Computed values

According to r²SCAN, a Co₂Ge₃O₈(100) slab (space group C2/m, No. 12) (14.3 Å thick film) (remark: doubtful: the cells may be in different spin or electronic states, so their differences needn't come from the stated change) has an E_surf of 0.71 J/m^2.
According to rVV10, a sheet of CdAt₂ (space group R3̄m, No. 166) (number of layers: 1) has a VBM depth below vacuum of 5.87 eV.
According to GGA-PBEsol, an AuAg₂In(100) slab (space group I4/mmm, No. 139) (4.1 Å thick film) has an E_surf of 0.96 J/m^2.
According to HSE, a sheet of Hf3Ti2Se8Te2 has a theoretical E_gap (HOMO-LUMO) of 0.149 eV.
At the rev-vdW-DF2 level, Y5AgZn2 (space group Fmmm) shows an electronic density of states near the Fermi level (within about 0.4 eV) of 1.187 states/eV per atom.
At the GGA-PBEsol level, a neutral Pu vacancy (4-fold site) in Pu₃Al (space group P4mm, No. 99) (32-atom simulation cell, Al-rich chemical potentials) shows a formation energy of 1.47 eV.
At the SevenNet-l3i5 (machine-learned potential) level, TiRu₃Al₂ (space group P4/mmm, No. 123) shows a lowest optical-branch frequency at the BZ center (negative for an imaginary mode) of 91.16 cm-1.
According to PET-OMat-S (machine-learned potential), SrMnF₆ (space group R3̄m, No. 166) has an elastic stiffness constant C44 of 22.60 GPa, a VRH Poisson's ratio of 0.372, a polycrystalline P-wave velocity of 4.279 km/s, a shear sound speed (polycrystalline) of 1.934 km/s and a Debye temperature from elastic constants of 275.3 K.
According to r²SCAN, Hf₃ZrCo₂ (space group Pmc2₁, No. 26) has an electronic density of states near the Fermi level (within about 0.4 eV) of 0.689 states/eV per atom, a modulus of rigidity (Hill average) of 44.51 GPa, a Young's modulus E in the Hill approximation of 120.3 GPa, a VRH Poisson's ratio of 0.352, a polycrystalline P-wave velocity of 4.132 km/s and a shear sound speed (polycrystalline) of 1.976 km/s.
According to PBEsol+DMFT, a MoMnFeGa(110) slab (space group F4̄3m, No. 216) (6.1 Å thick film) has a largest lasting magnetic moment of any d shell in the paramagnetic regime of 2.887 Bohr magnetons and a maximum short-time (τ = 0) d-shell moment of 3.223 Bohr magnetons.
At the r²SCAN+SOC level, a neutral Ta-on-Nb antisite in Ti₅Ta₂Nb (space group Fmm2, No. 42) (supercell of 32 atoms) shows an electronic density of states near the Fermi level (within about 0.4 eV) of 1.251 states/eV per atom.
According to r²SCAN+rVV10, the (110) surface of Fe5PtPd3Ni (space group P4mm) (7.5 Å film) has a net magnetic moment μ of 1.80 μB/atom.
According to GFN1-xTB (tight binding), an As atom occupying a Ge lattice site (site 12 of 13) in SnGe₁₃ (space group P1, No. 1) (1-in-26 replacement) has an electronic density of states near the Fermi level (within about 0.4 eV) of 0.192 states/eV per atom.
At the HSE level, a Sn atom occupying a Si lattice site (site 2 of 5) in Ge₉Si₅ (space group Cm, No. 8) (1-in-15 replacement) shows a theoretical maximum gap around the Fermi energy of 0.998 eV and a theoretical E_gap (HOMO-LUMO) of 0.998 eV.
At the SCAN+rVV10 level, neutral interstitial Ti in HfTiNi₂Ge₄ (space group P4mm, No. 99) (32-atom host supercell, chemical potentials taken from the elemental phases) (remark: doubtful: it includes the strain energy of another functional's geometry) shows a formation energy of 1.07 eV.
At the r²SCAN level, a U₂SbN₂(100) slab (space group I4/mmm, No. 139) (7.6 Å thick film) shows an electronic density of states near the Fermi level (within about 0.2 eV) of 0.577 states/eV per atom, a degree of spin polarisation around EF of 62.86 % and a maximum spin magnetic moment on a single atom of 1.523 Bohr magnetons.
According to MACE-MPA-0 (machine-learned potential), CaAlGaB₂O₇ (space group R3c, No. 161) has an incompressibility of 98 GPa.
According to r²SCAN, a Mg₅Pt₃(101) slab (space group I4/mcm, No. 140) (7.0 Å thick film) has a ⟨dNN⟩ of 2.619 Å, a slab thickness between the outermost nuclei of 6.188 Å and a shortest interatomic distance of 2.559 Å.
According to DSH, a neutral S-on-Se antisite in Cd₆S₂Se₃Te (space group P31m, No. 157) (supercell of 36 atoms) has a theoretical maximum gap around the Fermi energy of 2.237 eV and a theoretical E_gap (HOMO-LUMO) of 2.237 eV.
At the r²SCAN+rVV10 level, a neutral Mn vacancy (next to 7 Ni and 5 Pd) in Mn₂FePd₃Ni₆ (space group Amm2, No. 38) (24-atom host supercell, chemical potentials taken from the elemental phases) (remark: doubtful: it includes the strain energy of another functional's geometry) shows a formation energy of 2.69 eV.
According to r²SCAN, a neutral Mg vacancy in CaMg₂Pt₉ (space group R3̄m, No. 166) (36-atom host supercell, chemical potentials taken from the elemental phases) has a formation energy of 2.43 eV.
According to EAM (force field), the (11-20) surface of TiAuAl (space group P63/mmc) (8.8 Å film) has an E_surf of 0.97 J/m^2.
At the PBEsol+D3(BJ) level, a Mg₂Cd₂S₃Se(010) slab (space group Cm, No. 8) (10.3 Å thick film) shows a VBM depth below vacuum of 6.02 eV.
At the DFT-LDA level, a neutral Pd-on-Zn antisite (next to 4 Pd and 4 Zn) in TiPdZn2 (space group F-43m) (32-atom cell) shows an electronic density of states near the Fermi level (within about 0.4 eV) of 0.570 states/eV per atom.